| Formula | Symmetry | Case | Functional | min. optical phonon freq. at Γ (imag. as negative) [cm-1] |
|---|---|---|---|---|
| I | P2/c | +1% biaxial strain in the (001) plane | rVV10 | 30.70 |